HfTiSnO6 in P312; revTPSS; harmonic mean of the directional hole effective masses: 1.162 mₑ
Sr2SeS2 in C2/m; r²SCAN+D4; harmonic mean of the directional hole effective masses: 0.717 mₑ
Ca4AsS2Cl in I4/mmm; DFT-PBEsol; harmonic mean of the directional hole effective masses: 0.466 mₑ; arithmetic mean of the Voigt and Reuss shear moduli: 34.70 GPa; modulus of elasticity (Hill average): 84.88 GPa; elastic stiffness c11: 124.1 GPa; elastic stiffness c12: 19.31 GPa
BeCdZn2Se4 in R3m; DFT-r2SCAN; harmonic mean of the directional hole effective masses: 0.402 mₑ
ordered Hg0.5Mg0.5S in P3m1; DFT (LDA); harmonic mean of the directional hole effective masses: 0.303 mₑ; arithmetic mean of the Voigt and Reuss shear moduli: 16.32 GPa; modulus of elasticity (Hill average): 45.10 GPa; elastic stiffness c11: 87.69 GPa; elastic stiffness c12: 56.25 GPa
MnNiPdO6 in P312; DFT-PBEsol; harmonic mean of the directional hole effective masses: 3.100 mₑ; largest local magnetic moment (spin contribution): 2.843 Bohr magnetons
CaYAgTe3 in Cmcm; DFT (LDA); harmonic mean of the directional hole effective masses: 0.355 mₑ
Ag2CaSnCl6 in R3; vdW-DF3-opt2 (remark: doubtful); harmonic mean of the directional hole effective masses: 1.698 mₑ
Sr2RuGaO6 in Fm-3m; DFT-r2SCAN (remark: not the ground state; doubtful); harmonic mean of the directional hole effective masses: 1.812 mₑ
Na2AlGaSe4 in I-42m; WC (remark: doubtful); harmonic mean of the directional hole effective masses: 0.853 mₑ
CaY2GeO6 in R-3; DFT-r2SCAN; harmonic mean of the directional hole effective masses: 1.642 mₑ
Ba6ZrS8 in Fm-3m; optB88-vdW (remark: doubtful); harmonic mean of the directional hole effective masses: 0.746 mₑ
CaMgSF2 in P4mm; AM05 (remark: doubtful); harmonic mean of the directional hole effective masses: 0.812 mₑ
MgCd4Se5 in I-4m2; DFT-r2SCAN; harmonic mean of the directional hole effective masses: 0.324 mₑ; arithmetic mean of the Voigt and Reuss shear moduli: 15.79 GPa; modulus of elasticity (Hill average): 43.00 GPa; elastic stiffness c11: 78.16 GPa; elastic stiffness c12: 31.69 GPa
KVCl6 in R-3; DFT-PBEsol (remark: doubtful); harmonic mean of the directional hole effective masses: 1.993 mₑ
Sc2Se2Te in Immm; DFT-r2SCAN; harmonic mean of the directional hole effective masses: 0.256 mₑ; arithmetic mean of the Voigt and Reuss shear moduli: 30.61 GPa; modulus of elasticity (Hill average): 75.48 GPa; ν (Hill average): 0.233; longitudinal wave velocity of the polycrystalline aggregate: 4.375 km/s
ordered Mg0.75Hg0.25Se in P-43m; DFT-PBEsol; harmonic mean of the directional hole effective masses: 0.351 mₑ; arithmetic mean of the Voigt and Reuss shear moduli: 14.64 GPa; modulus of elasticity (Hill average): 39.90 GPa; highest Γ-point phonon frequency of the simulation cell: 294.1 1/cm; mixing energy relative to MgSe and HgSe in the F-43m structure: 7.371 meV per atom; ν (Hill average): 0.363
Na2CdZn3AlGaS8 in P1; DFT-PBEsol; harmonic mean of the directional hole effective masses: 0.600 mₑ; arithmetic mean of the Voigt and Reuss shear moduli: 19.20 GPa; modulus of elasticity (Hill average): 51.85 GPa; ν (Hill average): 0.350; longitudinal wave velocity of the polycrystalline aggregate: 4.959 km/s
HfPd2O6 in P-31m; DFT-PBEsol; harmonic mean of the directional hole effective masses: 1.327 mₑ; arithmetic mean of the Voigt and Reuss shear moduli: 93.79 GPa; modulus of elasticity (Hill average): 246.2 GPa; elastic stiffness c11: 360.2 GPa; elastic stiffness c12: 176.8 GPa
RbAuH3 in I4/mmm; DFT-r2SCAN; harmonic mean of the directional hole effective masses: 0.416 mₑ; highest Γ-point phonon frequency of the simulation cell: 1979 1/cm
HfZrSn2O8 in Immm; r²SCAN+D3(BJ)-ATM; harmonic mean of the directional hole effective masses: 1.712 mₑ; highest Γ-point phonon frequency of the simulation cell: 777.2 1/cm; mixing energy relative to HfSnO4 and ZrSnO4 in the Cmmm structure: 0.105 meV per atom
ordered Zn0.5Hg0.5S in I-42d; DFT-PBEsol; harmonic mean of the directional hole effective masses: 0.210 mₑ; arithmetic mean of the Voigt and Reuss shear moduli: 24.06 GPa; modulus of elasticity (Hill average): 64.70 GPa; elastic stiffness c11: 89.10 GPa; elastic stiffness c12: 60.67 GPa; elastic stiffness c13: 59.54 GPa
W2Mo2S7Se in P3m1; GFN1-xTB (tight binding) (remark: doubtful: it relaxed to a cell whose proportions differ from the given one's by over 8%); harmonic mean of the directional hole effective masses: 0.789 mₑ; arithmetic mean of the Voigt and Reuss shear moduli: 30.71 GPa; modulus of elasticity (Hill average): 78.28 GPa; elastic stiffness c11: 175.1 GPa; elastic stiffness c12: 38.35 GPa
Ba2ScAlO5 in Imma; DFT (LDA) (remark: doubtful); harmonic mean of the directional hole effective masses: 0.873 mₑ